Simulation summary

tetragonal CCoMgRu₂ (P4/mmm, #123) by MS-B86bl → formation energy per atom 0.07 eV/atom